1. HfMoCN (#174), at p = 4 GPa: LAK N(E) within ~0.4 eV of E_F 0.277 states/eV per atom
2. TiMoS2Te2 (P3m1): rev-vdW-DF2 V/N 22.0 Å3/atom
3. La₂CrNiO₆ (#225): DFT (PBEsol) magnetization M 0.40 μB per atom
4. SbO₂ (#136): SCAN (remark: doubtful: it includes the strain energy of another functional's geometry) ΔE_f -1.28 eV/atom; vs experimental value: Sb2O4 (phase not stated): formation enthalpy = -895.81 kJ/mol (298 K)
5. SnSiO4 (C2), at 2 GPa: DFT (PBEsol) maximum first-shell bond length around oxygen 1.905 Å, volumetric strain -10.16 %
6. ZrS (P4/nmm), +2% biaxial strain in the (100) plane, other dimensions held: DFT (LDA) N(E) within ~0.2 eV of E_F 0.596 states/eV per atom, average electron speed at the Fermi level 5.740 10⁵ m/s, strain energy per atom 12.53 meV/atom, average in-plane stress (σ_xx + σ_yy)/2 (tensile > 0) 5.550 GPa
7. TiSSe, ultrathin sheet: DFT (PBE) lowest optical-branch frequency at the BZ center (negative for an imaginary mode) 119.4 cm-1
8. ordered SnTeSe₀.₅S₀.₅ (#6): PET-MAD-S 1.6 (machine-learned potential) G_H 10.46 GPa, aggregate Young's modulus Y (VRH) 27.11 GPa, ν_VRH 0.296, polycrystalline longitudinal sound velocity 2.528 km s⁻¹, transverse acoustic velocity v_T in polycrystalline form 1.361 km s⁻¹, Θ_D (elastic) 146.3 K
9. TaNbSe₅ (#8), uniaxial strain ∥ [001]: +3%, transverse dimensions constant: DFT (PBE) average nearest-neighbour interatomic distance 2.403 Å, minimum first-shell coordination distance d_min of Ta 2.361 Å, maximum first-shell bond length around tantalum 2.589 Å
10. Ti₂Nb₃N₅ (#166): PET-OMAD-S (machine-learned potential) V/N 10.0 Å3/atom
11. YNbSi₄ (#139): MACE-MPA-0 (machine-learned potential) G_H 60.13 GPa, aggregate Young's modulus Y (VRH) 147.5 GPa, elastic constant C11 157.0 GPa, elastic constant C12 37.30 GPa, elastic constant C13 68.39 GPa, elastic constant C33 150.3 GPa
12. LaPt₂GeGa (#25), lattice fixed to that of LaPt₂GeSi: DFT (LDA) N(E) within ~0.2 eV of E_F 0.536 states/eV per atom